{"formula": "AuInSe2", "sg": "I-42m", "xc": "r²SCAN+rVV10", "in-plane (ab) electron effective mass [m₀]": 0.42, "c-axis electron effective mass [m₀]": 0.41}
{"formula": "4H-SiC", "sg": "P63mc", "expt.": "electron mass = 0.42 m_e (4H, in the basal plane, 300 K, average perpendicular to c), electron mass = 0.29 m_e (4H, along c, axially averaged analysis, ODCR)", "xc": "r²SCAN", "in-plane (ab) electron effective mass [m₀]": 0.38, "c-axis electron effective mass [m₀]": 0.34}
{"formula": "orthorhombic Rb2Th2S5", "sg": "Cmce", "xc": "r²SCAN+rVV10", "c-axis electron effective mass [m₀]": 0.54, "effective electron mass in the b direction [m₀]": 0.56, "me* along a [m₀]": 8.1}
{"formula": "monoclinic KFe(SeO4)2", "sg": "C2/m", "xc": "r²SCAN+U", "me* along a [m₀]": 4.4, "effective electron mass in the b direction [m₀]": 10}
{"formula": "monoclinic Sc2GeO5", "sg": "C2/c", "xc": "r²SCAN", "electron m* at 15° relative to the a axis [m₀]": 1.2, "effective electron mass in the b direction [m₀]": 1.4, "electron effective mass along a direction 15° from the reciprocal axis c* [m₀]": 2.3}
{"formula": "triclinic C5H4CdN10", "sg": "P-1", "xc": "r²SCAN+rVV10", "me* along a [m₀]": 6.3}
{"formula": "trigonal Cs3Rb(TeO3)2", "sg": "P-3m1", "xc": "r²SCAN+rVV10", "in-plane (ab) electron effective mass [m₀]": 1.1, "c-axis electron effective mass [m₀]": 5.0}
{"formula": "NaNdSiS4", "sg": "P21/m", "xc": "r²SCAN", "effective electron mass in the b direction [m₀]": 0.67, "electron m* at 9° relative to the a axis [m₀]": 1.0, "electron effective mass along a direction 9° from the reciprocal axis c* [m₀]": 5.0}
{"formula": "TlFeBr2F", "sg": "P4/mmm", "xc": "r²SCAN+U", "in-plane (ab) electron effective mass [m₀]": 0.31, "c-axis electron effective mass [m₀]": 0.20}
{"formula": "rhombohedral KInCr2O8", "sg": "R-3", "xc": "r²SCAN", "in-plane (ab) electron effective mass [m₀]": 2.1}
{"formula": "triclinic C18H10Cl2N4O4", "sg": "P-1", "xc": "r²SCAN+rVV10", "electron m* at 4° relative to the a axis [m₀]": 1.2, "conduction-band effective mass at 18° from [011] [m₀]": 2.6, "conduction-band effective mass at 14° from [01−1] [m₀]": 9.2}
{"formula": "tetragonal DyNbO4", "sg": "I4_1/a", "xc": "r²SCAN", "in-plane (ab) electron effective mass [m₀]": 2.1, "c-axis electron effective mass [m₀]": 27}
{"formula": "monoclinic Ba5B4O10F2", "sg": "C2/c", "xc": "r²SCAN", "electron effective mass at 22° from the c axis [m₀]": 0.71, "conduction-band effective mass at 4° from [101] [m₀]": 0.87, "effective electron mass in the b direction [m₀]": 3.3}
{"formula": "monoclinic C15H10N2O2S", "sg": "Cc", "xc": "r²SCAN+rVV10", "electron effective mass along a direction 15° from the reciprocal axis c* [m₀]": 16, "effective electron mass in the b direction [m₀]": 22, "electron m* at 15° relative to the a axis [m₀]": 43}
{"formula": "orthorhombic Na3CoH6", "sg": "Pnma", "xc": "r²SCAN", "effective electron mass in the b direction [m₀]": 0.57, "me* along a [m₀]": 0.80, "c-axis electron effective mass [m₀]": 1.8}
{"formula": "monoclinic Na2Mn2CrO6", "sg": "C2", "xc": "r²SCAN+U", "electron m* at 17° relative to the a axis [m₀]": 3.5, "electron effective mass along a direction 17° from the reciprocal axis c* [m₀]": 5.5, "effective electron mass in the b direction [m₀]": 26}